Simulation summary

## NbWO5 (space group I4mm)
DFT-PBE results
average DOS within approximately ±0.2 eV of the Fermi level: 0.278 states/eV per atom

## FePtNi6 (space group P4/mmm), -1.5% strain applied along the [001] axis
DFT-PBE results
average DOS within approximately ±0.2 eV of the Fermi level: 1.265 states/eV per atom
spin polarisation in the vicinity of the Fermi level: -65.95 %
largest atomic spin magnetic moment: 2.863 Bohr magnetons
strain energy per atom: 1.277 meV per atom
σ_uniaxial (tensile > 0): -2.251 GPa

## ordered Ta0.5Nb0.5P (space group P-6m2), at 8 gigapascals
DFT-PBE results
average DOS within approximately ±0.2 eV of the Fermi level: 0.170 states/eV per atom
average vF: 3.751 10⁵ m/s

## In2GaNAs2 (space group Imm2), biaxially strained by +0.8% in the (010) plane
DFT-PBE results
average DOS within approximately ±0.2 eV of the Fermi level: 0.105 states/eV per atom
strain energy per atom: 0.987 meV per atom
average in-plane stress (σxx + σyy)/2 (tensile > 0): 0.935 GPa